Calculated properties

Zr4SSe6Te (space group P3m1) / r2SCAN+SOC / density of states within about 0.4 eV of the Fermi level: 0.192 states/eV per atom
monoclinic Co3PdTe8 (space group C2/m), -0.8% uniaxial strain along [010] / DFT-r2SCAN / density of states within about 0.4 eV of the Fermi level: 0.454 states/eV per atom / energy relative to the unstrained cell: 0.360 meV/atom / uniaxial stress, positive in tension: -0.653 GPa
tetragonal Nb5Si3 (space group I4/mcm) / DFT-PBEsol / density of states within about 0.4 eV of the Fermi level: 0.428 states/eV per atom
L12 VPd3, spins parallel / DFT-r2SCAN / density of states within about 0.4 eV of the Fermi level: 0.929 states/eV per atom / spin polarisation near the Fermi level: 50.14 % / largest spin moment on one atom: 1.619 μB
trigonal Ba3Mn2FeO9 (space group P3m1) / TM / density of states within about 0.4 eV of the Fermi level: 0.369 states/eV per atom / spin polarisation near the Fermi level: 36.17 % / largest spin moment on one atom: 3.203 μB
monoclinic HfZrW2Se2Te6 (space group Pm) / vdW-DF / density of states within about 0.4 eV of the Fermi level: 0.627 states/eV per atom
orthorhombic Zr3Mo13 (space group Amm2), on the lattice of V3Mo13 / DFT-HSE06 / density of states within about 0.4 eV of the Fermi level: 0.492 states/eV per atom
triclinic ReWCr10 (space group P-1), +2% biaxial strain in the (001) plane / DFT-r2SCAN / density of states within about 0.4 eV of the Fermi level: 0.782 states/eV per atom / mean in-plane stress, positive in tension: 9.690 GPa
tetragonal Hf2MnPt9 (space group P4/mmm), spins ferromagnetic / DFT-HSE06 / density of states within about 0.4 eV of the Fermi level: 0.361 states/eV per atom / spin polarisation near the Fermi level: -2.11 % / largest spin moment on one atom: 4.422 μB
rhombohedral Ti3MoSi4C8 (space group R3m), at 6 GPa / DFT-PBEsol / density of states within about 0.4 eV of the Fermi level: 0.227 states/eV per atom
tetragonal Fe2Pt5Zn (space group I4/mmm), spins ferromagnetic / DFT (LDA) / density of states within about 0.4 eV of the Fermi level: 0.808 states/eV per atom / spin polarisation near the Fermi level: -10.90 % / largest spin moment on one atom: 2.890 μB
orthorhombic Sc8In2AlGa (space group Imm2), +1.5% biaxial strain in the (100) plane / DFT-HSE06 / density of states within about 0.4 eV of the Fermi level: 0.871 states/eV per atom
orthorhombic Ti5NbFe6 (space group Immm) / DFT-PBEsol / density of states within about 0.4 eV of the Fermi level: 0.781 states/eV per atom / spin polarisation near the Fermi level: 10.15 % / largest spin moment on one atom: 0.129 μB
monoclinic ZnHg3P8 (space group C2/m), +1.5% biaxial strain in the (100) plane / r2SCAN+D3(BJ) (remark: doubtful: a label or description may not fit the structure that was computed) / density of states within about 0.4 eV of the Fermi level: 0.158 states/eV per atom / energy relative to the unstrained cell: 2.327 meV/atom / mean in-plane stress, positive in tension: 1.283 GPa
rhombohedral Ca4Ni4Si3Ge (space group R3), +1.5% biaxial strain in the (0001) plane / OFR2 / density of states within about 0.4 eV of the Fermi level: 0.389 states/eV per atom
Si2CAs4 (space group Aea2) / DFT (LDA) / density of states within about 0.4 eV of the Fermi level: 0.151 states/eV per atom